First-principles data

AlInN$_{2}$(010) [wurtzite (10-10)] grown on LaBO$_{3}$(101)
functional: r²SCAN+rVV10 with HSE06 band edges
barrier height for holes going from AlInN$_{2}$ to LaBO$_{3}$: 1.71 eV
barrier height for electrons going from LaBO$_{3}$ to AlInN$_{2}$: -2.51 eV

GaSb(100) grown on CdSnAs$_{2}$(100), coincidence cell 3
functional: r²SCAN+rVV10
remark: not checked against measurements
barrier height for holes going from GaSb to CdSnAs$_{2}$: 0.51 eV
barrier height for electrons going from CdSnAs$_{2}$ to GaSb: 0.80 eV

MgTiO$_{3}$(01-12) grown on ScAl$_{3}$N$_{4}$(010) [wurtzite (11-20)]
functional: r²SCAN+rVV10 with HSE06 band edges
barrier height for holes going from MgTiO$_{3}$ to ScAl$_{3}$N$_{4}$: -1.50 eV
barrier height for electrons going from ScAl$_{3}$N$_{4}$ to MgTiO$_{3}$: -1.28 eV

I4/mmm K2HgO2(001) on R-3m CaCN2(01-12)
functional: r²SCAN+rVV10 with HSE06 band edges
barrier height for holes going from K$_{2}$HgO$_{2}$ to CaCN$_{2}$: 0.40 eV
barrier height for electrons going from CaCN$_{2}$ to K$_{2}$HgO$_{2}$: -1.17 eV

MgO(100) grown on BeO(10-10)
functional: r²SCAN+rVV10 with HSE06 band edges
barrier height for holes going from MgO to BeO: 0.48 eV
barrier height for electrons going from BeO to MgO: -2.42 eV

K$_{2}$HgO$_{2}$(101) grown on Gd$_{2}$O$_{3}$(110)
functional: r²SCAN+rVV10 with HSE06 band edges
remark: 4f levels left out
barrier height for holes going from K$_{2}$HgO$_{2}$ to Gd$_{2}$O$_{3}$: -0.47 eV
barrier height for electrons going from Gd$_{2}$O$_{3}$ to K$_{2}$HgO$_{2}$: -2.58 eV

InP(111)B grown on rhombohedral InSe(0001)
functional: r²SCAN+rVV10 with HSE06 band edges
barrier height for holes going from InP to InSe: 1.09 eV
barrier height for electrons going from InSe to InP: 1.35 eV

InGaAs$_{2}$(100) [zincblende (110)] grown on ZnSe(110)
functional: r²SCAN+rVV10
remark: not checked against measurements
barrier height for holes going from InGaAs$_{2}$ to ZnSe: 0.94 eV
barrier height for electrons going from ZnSe to InGaAs$_{2}$: -0.60 eV

P-4m2 InGaAs2(112) [zincblende (110)] on P-4m2 InGaP2(100) [zincblende (110)], fit 3
functional: r²SCAN+rVV10 with dielectric-dependent hybrid r²SCAN band edges
remark: not checked against measurements
barrier height for holes going from InGaAs$_{2}$ to InGaP$_{2}$: 0.51 eV
barrier height for electrons going from InGaP$_{2}$ to InGaAs$_{2}$: -0.80 eV

SrN$_{6}$(011) grown on LaLuO$_{3}$(001)
functional: r²SCAN+rVV10 with HSE06 band edges
barrier height for holes going from SrN$_{6}$ to LaLuO$_{3}$: -0.12 eV
barrier height for electrons going from LaLuO$_{3}$ to SrN$_{6}$: -1.77 eV

Y$_{2}$Ti$_{2}$O$_{7}$(100) grown on ferroelectric orthorhombic HfO$_{2}$(100)
functional: r²SCAN+rVV10 with HSE06 band edges
barrier height for holes going from Y$_{2}$Ti$_{2}$O$_{7}$ to HfO$_{2}$: -0.91 eV
barrier height for electrons going from HfO$_{2}$ to Y$_{2}$Ti$_{2}$O$_{7}$: -2.45 eV

InP(110) grown on AlInAs$_{2}$(100) [zincblende (110)]
functional: r²SCAN+rVV10 with dielectric-dependent hybrid r²SCAN band edges
remark: not checked against measurements
barrier height for holes going from InP to AlInAs$_{2}$: -0.24 eV
barrier height for electrons going from AlInAs$_{2}$ to InP: -0.30 eV

InSe(0001) [P6$_{3}$/mmc] grown on CaAl$_{4}$O$_{7}$(100)
functional: r²SCAN+rVV10 with HSE06 band edges
barrier height for holes going from InSe to CaAl$_{4}$O$_{7}$: 1.40 eV
barrier height for electrons going from CaAl$_{4}$O$_{7}$ to InSe: -3.35 eV

AgInS$_{2}$(110) grown on AlInP$_{2}$(100) [zincblende (110)]
functional: r²SCAN+rVV10 with dielectric-dependent hybrid r²SCAN band edges
remark: not checked against measurements
barrier height for holes going from AgInS$_{2}$ to AlInP$_{2}$: -0.49 eV
barrier height for electrons going from AlInP$_{2}$ to AgInS$_{2}$: -1.11 eV

Fm-3m MnS(100) on Pnma Rb2ZnCl4(001)
functional: r²SCAN+rVV10 with HSE06 band edges
barrier height for holes going from MnS to Rb$_{2}$ZnCl$_{4}$: 2.88 eV
barrier height for electrons going from Rb$_{2}$ZnCl$_{4}$ to MnS: -0.27 eV

SrBi$_{2}$Ta$_{2}$O$_{9}$(100) grown on AlInP$_{2}$(001) [zincblende (100)]
functional: r²SCAN+rVV10 with HSE06 band edges
barrier height for holes going from SrBi$_{2}$Ta$_{2}$O$_{9}$ to AlInP$_{2}$: -2.25 eV
barrier height for electrons going from AlInP$_{2}$ to SrBi$_{2}$Ta$_{2}$O$_{9}$: -0.70 eV